Compound & Symmetry & Functional & Result \\
\hline
rhombohedral SrZn$_2$Ga & R-3m & PBEsol & calculated band gap 0.00 eV \\
HfPdAgSi2 & I-4m2 & r2SCAN & mass density 9.262 g/cm^3; ⟨d$_{NN}$⟩ 2.486 Å; lattice constant a 3.876 Å; c-axis length 10.71 Å; avg. NN distance at the Ag site (8 neighbors) 2.612 Å \\